Calculated properties

compound	space group	system	theory	remark	result
SnZrS2Se2	P2/m, No. 10	-	r2SCAN+rVV10	doubtful: it includes the strain energy of another functional's geometry	ΔEf -1.06 eV atom⁻¹
Al3Sb2As	P3m1	Hg substituting for Al (next to 1 As and 3 Sb), 1 in 12	GGA-PBEsol	-	energy of substitution 1.00 eV